Calculated properties

Task: estimate the r²SCAN+rVV10 result for rock-salt MgO with 1 Ga for Mg and 1 Li for Mg in 16 formula units (lowest arrangement found, stress-free, space group I4/mmm) (remark: not checked against measurements).
Answer: mean Mg–X distance (X = bonded atom) 2.089 Å, shortest nearest-neighbour bond length at Mg sites 2.043 Å, ECN of Mg 6, Δr_max(Mg) from the ideal site 0.05 Å, mean Li–X distance (X = bonded atom) 2.157 Å and shortest nearest-neighbour bond length at Li sites 2.135 Å